DFT results

With r²SCAN ΔSCF on r²SCAN+rVV10 geometries, we obtain for a surface W atom (bonded to 10 W, and to C of the adsorbate; level with the adsorbate-free surface's top heavy atom; one of 2 alike) beside intact adsorbed benzaldehyde on clean W(110) (surface concentration Γ = 0.88 nm⁻²) (remark: its lab check passed, but had no case like this) a BE(W 4f7/2) relative to the Fermi edge with single-line experimental calibration of 31.19 eV, an EB(W 4f7/2) − EB(substrate W 4f7/2) of -0.20 eV, an initial-state W 4f7/2 chemical shift referenced to the substrate signal of -0.03 eV and a relaxation contribution to the W 4f7/2 chemical shift with respect to the substrate peak of -0.17 eV.